| Compound | System | Functional | Remark | Thermodynamically stable charge state with the Fermi level at the Si valence band maximum [e] | Stable charge state at the Si CBM [e] |
|---|---|---|---|---|---|
| interstitial H near the interface of SiO2 on Si(111) | 0.1 Å into the amorphous SiO2 from interface 2, bonded to 2 Si at charge +1, bonded to 1 Si at charge -1 | DFT (r2SCAN) | one site in one model; shallow levels aren't counted | 1 | -1 |
| O vacancy near the interface of a HfO₂ and SiO₂ bilayer on Si(110), HfO₂ outermost | 1.5 Å into the amorphous HfO2 from interface 2, the first interface of SiO2 with HfO2, at a site bonded to 3 Hf | HISS | one site in one model; shallow levels aren't counted; a lower structure may be missing | 2 | 0.00 |
| nitrogen vacancy near the Si₄O₅N₂/Si(001) interface | 1.7 Å into the amorphous Si4O5N2 from interface 1, at a site bonded to 3 Si | hybrid DFT (HSE06) | one site in one model; shallow levels aren't counted | 1 | -1 |
| nitrogen vacancy near the Si₃N₄/Si(001) interface | 0.5 Å into the Si from interface 2, at a site bonded to 3 Si | TASK | one site in one model; shallow levels aren't counted | 1 | -1 |